Computed values

Mo1 Pt1 Te4 [P6̄m2] was studied in r2SCAN meta-GGA, where its electronic DOS in a window of about ±0.2 eV centered on the Fermi energy equals 0.438 states/eV per atom.

Within r2SCAN-L, Ir5 V3 [Amm2] is found to have an electronic DOS in a window of about ±0.2 eV centered on the Fermi energy of 0.799 states/eV per atom.